gaseous BBr2, name: boron dibromide / binary-encounter-Bethe (BEB) theory on G0W0 levels//ωB97X-D3(BJ) (remark: this method missed its lab check) / maximum total electron-impact ionization cross section: 10.3 Å²
gas-phase adduct of IrCl(CO)3 with H2O2 preceding protonolysis to Ir(OOH)(CO)3 and HCl, singlet spin state / PBE0-D3(BJ)//ωB97X-D3(BJ) (remark: not checked against measurements) / ΔH(298 K) relative to separated reactants: -22.8 kJ mol⁻¹
Pca2₁ Hf0.25Zr0.75O2 with 3.12% Ti on the cation sites, no applied stress, one quasirandom Zr24Hf7TiO64 supercell, lowest-energy route found for polarity inversion of 32 f.u., path unconstrained / HSE06 on r²SCAN+rVV10 geometries / theoretical electronic band gap (at the transition state): 5.01 eV
Ca/Nb co-substituted GaN in the layered hexagonal phase, kept flat, with cation-site fractions of 8.33% and 4.17%, respectively, zero external stress, random alloy modelled by one Ga42Ca4Nb2N48 SQS / r²SCAN+rVV10 / mean q_B(Ga): 1.69 e / mean q_B(Ca): 1.43 e / mean q_B(Nb): 2.38 e / mean q_B(N): -1.69 e
wurtzite-phase CdSe (P6_3mc) with an I concentration of 2.4×10²⁰ cm⁻³ (1.39% of the Se sites), periodic impurity array (q = 0), undoped r2SCAN+rVV10 latt. params., w/o SOC / LAK on r²SCAN geometries (remark: the same calculation in HSE06 missed its lab check) / optical effective mass along the c axis (undoped host, rigid bands, same electron concentration): 0.252 mₑ / m_opt,⊥c (undoped host, RBA, matched electron concentration): 0.278 mₑ
free-standing (100) slab of polar orthorhombic (Pca21) ZrO2 with 6 cation layers, polar axis c, bare 1×2 supercell (51 Å²), 1 Y_Zr and 1 H_i in the outermost cation layer / r²SCAN+rVV10 (remark: not checked against measurements; the doped film is only metastable; the k-mesh can miss a band edge) / dopant-side surface ionization potential: 6.46 eV / ionization potential on the side away from the dopants: 7.58 eV / electron affinity χ on the dopant side: 2.45 eV / electron affinity of the far surface: 3.57 eV / theoretical electronic band gap (counting any surface states): 4.01 eV
iridium (Ir) [Fm-3m], (111) cleavage through a layer of substitutional Ni on Ir sites, Γ_Ni = 3.91 nm⁻² (1 per 4 primitive 2D cells), cell charge q = 0, cleaved between atomic planes spaced by 2.22 Å / RPBE on rescaled r²SCAN geometries (remark: not checked against measurements; may be of another magnetic state) / rigid ΔW_sep per Ni atom (doped minus pure crystal): -0.01 eV / peak cohesive stress in unrelaxed cleavage, approximated by the stress at r2SCAN's peak-stress opening: 35.9 GPa / relative change in peak traction compared with the pure crystal, estimated at the r2SCAN peak opening: -3.7 %
nickel disilicide (NiSi2) [Fm-3m], Ca-for-Si substitution / RPBE on r²SCAN geometries (remark: not checked against measurements) / heat of solution of calcium (references: bulk Ca and bulk Si): 1.25 eV
HfO2 (amorphous, 6.7 surface OH per nm²), surface O atom (bonded to 2 Hf; 1.0 Å below the adsorbate-free surface's top heavy atom) beside the adsorbed product of the step O-H* + O-Hf(NEtMe)3* → (O)2Hf(NEtMe)2* + HNEtMe (earlier: Hf(NEtMe)4 binds at O-H and loses NEtMe as HNEtMe), adsorbed at a surface density of 0.84 × 10¹⁴ per cm² / PBEsol ΔSCF on r²SCAN+rVV10 geometries (remark: its lab check passed, but had no case like this; one small patch, and a learned potential made the glass; the product may have lower forms) / binding energy E_b of the oxygen 1s level with respect to the vacuum level of the surface without adsorbates (calibrated to one measured line): 534.00 eV / ΔBE(O 1s) vs. the substrate peak: -0.51 eV
amorphous In-Zn-O with In:Zn = 1:5, O vacancy with one H 3.3 Å away (charge 0; as H on metal; the missing O was bonded to 4 Zn; the metals nearest to the vacant site are In at 1.8 Å, Zn at 2.0 Å, Zn at 2.1 Å, In at 2.5 Å and Zn at 3.4 Å) / LAK on r²SCAN geometries (remark: not checked against measurements; a learned potential made the glass; it may ionize in a larger cell; this form is never the stable one in HSE06) / standard deviation of the full EPR spectrum due to In, Ga and H hyperfine splittings: 105.7 mT / second-moment width √M_2 of the full In, Ga and H ESR hyperfine envelope omitting the nucleus with the largest share of M_2: 5.0 mT / normalized participation ratio of the spin density (~150-atom cell): 0.073
cubic Y2O3 [Ia-3], F on O's site next to Ge on Y's site, charge -1, spin 1/2, on the Y site with 6 O at a mean 2.28 Å, about C1 symmetry, nucleus: Y with 1 F at 2.22 Å and 5 O at 2.23 to 2.34 Å, 3.48 Å from the atom with the most spin / PBEsol on HSE06 geometries (remark: the isotropic part lacks core polarization) / ⁸⁹Y isotropic hyperfine coupling constant: -11.2 MHz / A_dip(⁸⁹Y) (A∥ = A_iso + 2A_dip): -1.74 MHz
beta-silicon nitride, Mg-for-Si substitution next to a Ti-for-Si substitution, net spin moment: 1 μB for charge -1, 0 μB for charge -2 / HISS (remark: from an extrapolated curve; such barriers missed their lab check, and real ones can be far lower) / classical barrier for hole capture at charge state -2 (configuration-coordinate diagram): 0.23 eV
polar orthorhombic Hf0.5Zr0.5O2 (space group 29) with cation-site Sr at 3.12% and compensating O vacancies on 1.56% of the O sublattice, (111) film, -2% biaxial strain, Zr16Hf15SrO63 SQS cell, homogeneous polarization switching via the tetragonal phase / PBEsol (remark: not checked against measurements; the tetragonal structure is distorted) / barrier height for polarization switching: 51.0 meV per formula unit / end-point energy difference of the switching path (final minus initial) at fixed dopant arrangement: 37.6 meV per formula unit / P_sp (half the switching charge along c): 52.7 μC/cm²
α-Al2O3 [R-3c], C on O's site next to Mg on Al's site, charge 0, spin 1/2, about C1 symmetry, nucleus: Al with 5 O at 1.87 to 1.98 Å and 1 C at 1.94 Å, 1.94 Å from the atom with the most spin / HSE06 / ²⁷Al quadrupolar coupling constant: -12.3 MHz / quadrupolar asymmetry parameter η_Q: 0.24 / net spin within the atom's Voronoi cell: 0.000 electrons / atomic s spin population ρ_s (PAW sphere): -0.004 electrons / p-orbital spin population in the atom's PAW sphere: -0.005 electrons / atomic d spin population ρ_d (PAW sphere): 0.002 electrons
NiCl2(10-14) with a single extra NiCl2 formula unit, reaction Ni* + Cl* + C2H6(g) → Ni(C2H5)* + HCl(g) at the added Ni atom (originally bonded to 4 Cl), 1.44 nm^2 surface supercell / RPBE//r²SCAN+rVV10 (remark: not checked against measurements; its electronic state is in doubt) / energy change on ligand uptake: 0.83 eV
α-cristobalite SiO2(101) with 4.9 single silanols per nm², band of the Si-H stretch of SiH2 bonded to N and O (2 modes per cell) at the reacting site after the step O-SiMe3* + SiH2(NEt2)2 → O-SiH2(NEt2)* + SiMe3(NEt2) (earlier: SiMe3(NMe2) binds at O-H and loses NMe2 as HNMe2), 1.6 nm² cell / rev-vdW-DF2 (remark: not checked against measurements; the product may have lower forms) / IR band intensity per simulation cell (electric field along the surface normal): 19 km/mol
amorphous In-Ga-O with In:Ga = 1:1, O atom (bonded to 2 In and 1 Ga; 3.10 Å from the defect) at an O vacancy holding one H (charge +1; as H on metal; the missing O was bonded to 1 In and 2 Ga; nearest metals Ga at 1.6 Å, In at 2.2 Å, Ga at 2.8 Å, In at 3.4 Å and Ga at 3.6 Å) / LAK on r²SCAN geometries (remark: such values missed their lab check; a learned potential made the glass; includes a lasting rearrangement of the glass) / C_Q (e²qQ/h) of ¹⁷O: 4.44 MHz
interstitially incorporated Pd in amorphous TiSi, relaxed from the largest voids, site-averaged / PBEsol on r²SCAN geometries (remark: the same calculation in r2SCAN missed its lab check; a learned potential made the glass; single hops understate the barrier to diffusion) / migration barrier of the lowest-energy single hop, relative to its starting site: 1.22 eV / saddle-point energy of the lowest-barrier hop relative to bulk Pd: 0.51 eV
gaseous Ir(SiH3)2Cl3 / PBE0-D3(BJ)//ωB97X-D3(BJ) (remark: a species has a lower, rearranged form; strong spin-orbit coupling is left out) / E_T − E_S: 18.7 kJ mol⁻¹
amorphous In-Zn-O with In:Zn = 1:3, O atom (bonded to 1 In and 3 Zn; 2.81 Å from the defect) at an O vacancy with one H 3.9 Å away (charge -1; as H on metal; the missing O was bonded to 1 In and 3 Zn; the metals nearest to the vacant site are Zn at 1.5 Å, Zn at 1.7 Å, Zn at 1.8 Å, Zn at 2.6 Å and Zn at 2.9 Å) / r2SCAN (remark: not checked against measurements; a learned potential made the glass; metals trap two of the electrons, and in HSE06 such forms are almost never as stable as charge +1; without the cell's charged background, about 0.2 eV higher per unit of positive charge; with the core hole its sign may differ) / initial-state oxygen 1s core-electron binding energy minus its mean value in the film without defects: 0.07 eV / ΔE_B(O 1s, initial state) with respect to the same site in the defect-free cell: -0.08 eV
single Y atom adsorbed on clean InP(110) / r²SCAN+rVV10 (remark: a lower site may have been missed) / shortest adatom–P bond length at the saddle point of the hop with the lowest activation energy: 2.60 Å / vertical distance above the clean surface's outermost atom at the saddle of the minimum-barrier hop: 0.07 Å / Bader charge in the transition state (TS) of the easiest hop: 1.78 e / absolute Hirshfeld spin moment of the adatom at the saddle point of the easiest hop: 0.05 μB
YF3(010) surface, ligand transfer F* + Sn(acac)2 → acac* + SnF(acac), which hands acac to a top Y atom (originally bonded to 8 F), 1.66 nm^2 surface supercell / HSE06-D3(BJ)//r²SCAN+rVV10 (remark: not checked against measurements) / ΔE_min of the bound states found relative to the separated reactants: -1.84 eV / E(separated products) − E(most strongly bound state found): 1.49 eV
gallium nitride (GaN), Al-for-Ga substitution next to a Li-for-Ga substitution, charge -1, spin 1/2, about C1 symmetry, nucleus: Ga with 4 N at 1.93 to 1.97 Å, 1.94 Å from the atom with the most spin / DD-PBE0 on HSE06 geometries (remark: the isotropic part lacks core polarization) / isotropic hf interaction constant a of ⁶⁹Ga: -88.9 MHz / axial hyperfine coupling constant b of ⁶⁹Ga (with A∥ = a + 2b): -0.57 MHz
reaction SiCl4* → SiCl3* + Cl* on Si-terminated PtSi(011) (axes b < a < c) precovered with 3.8 CH2CHCH2 per nm², cell cross-section 1.58 nm^2 / rev-vdW-DF2 (remark: this method missed its lab check on clean surfaces' barriers; the barrier may be too high, as the path starts above the reactants' lowest state; the barrier may be too low, as DFT didn't follow the whole path) / barrier height from the adsorbed reactant to the transition state: 1.34 eV / transition-state energy referenced to the vapour-phase reactant: 0.85 eV